With SevenNet-l3i5 (machine-learned potential), we obtain for hexagonal Cr3SnGe2 (P6/mmm) (remark: without LO-TO splitting) a maximum zone-center phonon frequency (no LO-TO splitting) of 316 1/cm.

Calculations on monoclinic Cd3Ga3Sb3SeS2 (Cm) with MACE-MPA-0 (machine-learned potential) yield a shear modulus (VRH average) of 19.37 GPa, a Young's modulus (Voigt–Reuss–Hill average) of 50.92 GPa, a max. Γ phonon freq. (computed cell) of 258.6 1/cm, a ΔE_mix vs. R3m CdGaSbSe and R3m CdGaSbS of -1.659 meV/atom, a Hill-averaged Poisson ratio of 0.315 and an aggregate compressional wave velocity VP of 3.748 km s⁻¹.

Calculations on tetragonal Cd2AsI (I-42d) with PET-OMAD-S (machine-learned potential) yield a C44 of 14.65 GPa, a Hill-averaged Poisson ratio of 0.353, an aggregate compressional wave velocity VP of 2.941 km s⁻¹, a transverse elastic wave velocity in the polycrystal of 1.402 km s⁻¹ and a θD from elastic constants of 146.3 K.

With MACE-MPA-0 (machine-learned potential), we obtain for TaNb2N3 (P4/mmm) (remark: without LO-TO splitting) a maximum zone-center phonon frequency (no LO-TO splitting) of 436 1/cm.

Calculations on hexagonal SrAgAs (P-6m2) with r2SCAN yield a calculated band gap of 0.00 eV.

With LDA, we obtain for tetragonal RuRhNiAl3 (P4mm) a calculated band gap of 0.00 eV.

With HSE06, we obtain for CdHgZn5Te7 (R3m) an atomic volume of 30.8 Å^3/atom.

With PBEsol, we obtain for Ga5PSb4 (R3m) (remark: without LO-TO splitting) a maximum zone-center phonon frequency (no LO-TO splitting) of 336 1/cm.

With PET-OMat-S (machine-learned potential), we obtain for tetragonal Pb3MgSe4 (P4/mmm) an atomic volume of 28.1 Å^3/atom.

With LDA, we obtain for tetragonal GaAl2PAs2 (I-4m2) (uniaxial strain ε = -1% along [001]) a calculated band gap of 1.38 eV.

With PBEsol, we obtain for trigonal Ga2AlPAs2 (P3m1) (P = 8 GPa) a volume strain εV of -8.328 %.

Calculations on monoclinic Cs3KRb2Au3Br3 (Cm) with r2SCAN yield an average distance from the Br site to its 6 nearest neighbors of 3.529 Å.